DFT results

Within ωB97M-V//r²SCAN+rVV10, the reaction [C7H5O2]* + Ru(tmm)(CO)3 → [C7H5O2]Ru(tmm)(CO)2* + CO (Ru(tmm)(CO)3 = tricarbonyl(trimethylenemethane)ruthenium) at a full inhibitor layer of benzoic acid (bound by PhCOOH + NH2* → C7H5O2* + NH3; 4.3 per nm²) on amorphous Si3N4 with 4.3 NH2 and 4.3 NH per nm² (1.16 nm² cell) (remark: not checked against measurements; from a constrained structure, not a true saddle; its edge-sharing tetrahedra may be unusually reactive; one patch of a glass that a learned potential made; the slab has a lower form) is found to have an energy of the transition state with respect to the separated reactants of 4.84 eV and an activation barrier relative to the adsorbed state of 5.41 eV. The reaction Mo(CO)6 → Mo(CO)5* + CO* at a full inhibitor layer of butanal (bound by butanal → C4H7O* + ½ H2; 5.9 per nm²) on clean (110) surface of molybdenum (1.54 nm² cell) was studied in optB88-vdW//r²SCAN+rVV10 (remark: not checked against measurements; from a constrained structure, not a true saddle), where its energy of the transition state with respect to the separated reactants equals 4.32 eV, its activation barrier relative to the adsorbed state equals 4.93 eV and its ΔETS, inhibited minus uninhibited surface, each at its best site equals 8.64 eV. Within HSE06-D3(BJ)//r²SCAN+rVV10, the reaction phenol → OPh* + H* (by O-H scission) on amorphous Al2O3 with 7.2 OH per nm² (1.11 nm² cell) (remark: r2SCAN+rVV10 missed its lab check on barriers; a lower path may exist; one patch of a glass that a learned potential made; the slab has a lower form) is found to have an energy of the transition state with respect to the separated reactants of -0.52 eV. The reaction HfCl4 → HfCl3* + Cl* at a full inhibitor layer of 2,2,6,6-tetramethyl-3,5-heptanedione (enol) (bound by Hthd + OH* → C11H19O2* + H2O; 1.7 per nm²) on amorphous HfO2 surface bearing 6.7 OH groups per nm² (1.19 nm² cell) was studied in rev-vdW-DF2//r²SCAN+rVV10 (remark: not checked against measurements; from a constrained structure, not a true saddle; one patch of a glass that a learned potential made; the top may be a constrained point on the way into the layer), where its energy of the transition state with respect to the separated reactants equals 1.13 eV and its ΔETS, inhibited minus uninhibited surface, each at its best site equals 2.89 eV. Within rev-vdW-DF2//r²SCAN+rVV10, the reaction [CHO2]* + HfCp(NMe2)3 → NMe2* + [CHO2]Hf(C5H5)(NMe2)2* (HfCp(NMe2)3 = (cyclopentadienyl)tris(dimethylamido)hafnium) at a full inhibitor layer of HCOOH (bound by HCOOH → CHO2* + ½ H2; 7.4 per nm²), less one molecule per cell, on clean (110) surface of tungsten (1.48 nm² cell) (remark: not checked against measurements; an unconfirmed saddle) is found to have an energy of the transition state with respect to the separated reactants of 1.93 eV and an activation barrier relative to the adsorbed state of 2.79 eV. Within ωB97M-V//r²SCAN+rVV10, the reaction O-H* + MoCp2H2 → O-MoH(C5H5)2* + H2 (MoCp2H2 = bis(cyclopentadienyl)dihydridomolybdenum) at a full inhibitor layer of (dimethylamino)trimethylsilane (bound by SiMe3(NMe2) + H* → SiC3H9* + C2H7N; 2.8 per nm²) on amorphous SiO2 surface bearing 4.1 OH groups per nm² (1.45 nm² cell) (remark: not checked against measurements; from a constrained structure, not a true saddle; one patch of a glass that a learned potential made; the slab has a lower form) is found to have an energy of the transition state with respect to the separated reactants of 3.00 eV, an activation barrier relative to the adsorbed state of 3.71 eV and a ΔETS, inhibited minus uninhibited surface, each at its best site of 2.79 eV. The reaction [C4H9S]* + MoOCl4 → Cl* + [C4H9S]MoOCl3* at a full inhibitor layer of butanethiol (bound by BuSH → C4H9S* + ½ H2; 5.6 per nm²), less one molecule per cell, on pristine (100) surface of TiN (1.78 nm² cell) was studied in r²SCAN+rVV10 (remark: not checked against measurements; the reference layer relaxed to a lower form; the top may be a constrained point on the way into the layer), where its energy of the transition state with respect to the separated reactants equals -0.94 eV. The reaction Si-C + H2 → Si-H + H-C of one molecule with one Si-C bond in non-crystalline SiCN hydrogenated to 39 at.% H (cell formula Si36N22C28H54) (mean over 3 typical bonds) was studied in rev-vdW-DF2 on r²SCAN+rVV10 geometries (remark: barely checked against measurements; the glass is a bond-switching model; probably about 0.2 eV too low, to judge by coupled cluster on molecules), where its ETS (vs. free gas + empty glass) equals 3.23 eV and its energy barrier relative to the most stable pre-reaction complex at the bond equals 3.27 eV. The reaction [C2H3O2]* + Ru(dmpd)2 → dmpd* + [C2H3O2]Ru(dmpd)* (Ru(dmpd)2 = bis(2,4-dimethylpentadienyl)ruthenium) at a full inhibitor layer of acetic acid (bound by AcOH → C2H3O2* + ½ H2; 7.6 per nm²), less one molecule per cell, on clean (0001) surface of ruthenium (1.57 nm² cell) was studied in optB88-vdW//r²SCAN+rVV10 (remark: not checked against measurements; from a constrained structure, not a true saddle), where its energy of the transition state with respect to the separated reactants equals 4.76 eV and its activation barrier relative to the adsorbed state equals 5.51 eV. The reaction Si-N + H2O → Si-OH + H-N of one molecule with one Si-N bond in amorphous silicon nitride with excess silicon and 13 at.% incorporated H (SiN:H, simulated as Si52N56H16) (at one 1.75 Å bond picked as typical, with the attacked Si bonded to 1 H and 3 N, and the leaving N to 3 Si at angles of 108° and 125° to the bond) was studied in rev-vdW-DF2 on r²SCAN+rVV10 geometries (remark: barely checked against measurements; the glass is a bond-switching model; probably about 0.2 eV too low, to judge by coupled cluster on molecules; the attacked bond doesn't fully break), where its ETS (vs. free gas + empty glass) equals 1.27 eV. The reaction HfCp(NMe2)3 → C11H22HfN3* + H* (by C-H scission; HfCp(NMe2)3 = (cyclopentadienyl)tris(dimethylamido)hafnium) at a full inhibitor layer of diethyl sulfide (bound by Et2S → C4H9S* + ½ H2; 2.7 per nm²), less one molecule per cell, on clean (111) surface of copper (1.48 nm² cell) was studied in r²SCAN+rVV10 (remark: not checked against measurements; an unconfirmed saddle), where its energy of the transition state with respect to the separated reactants equals -0.13 eV, its activation barrier relative to the adsorbed state equals 0.86 eV and its ΔETS, inhibited minus uninhibited surface, each at its best site equals 0.51 eV. Within r²SCAN+rVV10, the reaction Si-CH3 + NH3 → Si-NH2 + CH4 of one molecule with one Si-CH3 bond in organosilicate glass (SiCOH) with one methyl group to three Si (modelled as Si30C10O55H30) (at one 1.83 Å bond picked as typical, with the attacked Si bonded to 3 O and 1 C, and the leaving C to 3 H and 1 Si at angles of 109°, 111° and 112° to the bond) (remark: barely checked against measurements; the glass is a bond-switching model; probably about 0.2 eV too low, to judge by coupled cluster on molecules) is found to have an ETS (vs. free gas + empty glass) of 2.18 eV and an energy barrier relative to the most stable pre-reaction complex at the bond of 2.58 eV. Within HSE06-D3(BJ)//r²SCAN+rVV10, the reaction MoO2(acac)2 → MoO2(acac)* + acac* (MoO2(acac)2 = bis(acetylacetonato)dioxomolybdenum) on amorphous TiO2 surface bearing 4.1 OH groups per nm² (1.46 nm² cell) (remark: r2SCAN+rVV10 missed its lab check on barriers; a higher saddle may lie on the way; an unconfirmed saddle; one patch of a glass that a learned potential made) is found to have an energy of the transition state with respect to the separated reactants of -1.15 eV. Within ωB97M-V//r²SCAN+rVV10, the reaction [C4H9S]* + Ru(tmm)(CO)3 → [C4H9S]Ru(tmm)(CO)2* + CO (Ru(tmm)(CO)3 = tricarbonyl(trimethylenemethane)ruthenium) at a full inhibitor layer of butanethiol (bound by BuSH + OH* → C4H9S* + H2O; 3.0 per nm²), less one molecule per cell, on hydroxylated m-ZrO2(-111) surface (4.5 bridging OH/nm²) (1.33 nm² cell) (remark: not checked against measurements; an unconfirmed saddle) is found to have an energy of the transition state with respect to the separated reactants of 0.56 eV and an activation barrier relative to the adsorbed state of 1.62 eV. Within HSE06-D3(BJ)//r²SCAN+rVV10, the reaction O-H* + Ru(EtCp)2 → O-Ru(EtCp)* + EtCpH (Ru(EtCp)2 = bis(ethylcyclopentadienyl)ruthenium) at a full inhibitor layer of (dimethylamino)trimethylsilane (bound by SiMe3(NMe2) + H* → SiC3H9* + C2H7N; 3.4 per nm²), less one molecule per cell, on amorphous InGaZnO4 surface bearing 6.9 OH groups per nm² (1.16 nm² cell) (remark: not checked against measurements; one patch of a glass that a learned potential made; the slab has a lower form) is found to have an energy of the transition state with respect to the separated reactants of 3.62 eV, an activation barrier relative to the adsorbed state of 4.42 eV, a ΔETS, inhibited minus uninhibited surface, each at its best site of 2.90 eV, a reaction energy from the separated reactants to the adsorbed products of 2.85 eV and an overall reaction energy, separated reactants to separated products of 2.59 eV. Within rev-vdW-DF2//r²SCAN+rVV10, the reaction [C4H9S]* + Hf(NMe2)4 → NMe2* + [C4H9S]Hf(NMe2)3 (Hf(NMe2)4 = tetrakis(dimethylamido)hafnium) at a full inhibitor layer of butanethiol (bound by BuSH → C4H9S* + ½ H2; 5.4 per nm²), less one molecule per cell, on clean (111) surface of platinum (1.67 nm² cell) (remark: not checked against measurements; a surface atom is drawn up, over an unknown barrier; from a constrained structure, not a true saddle) is found to have an energy of the transition state with respect to the separated reactants of 2.60 eV and an activation barrier relative to the adsorbed state of 3.29 eV.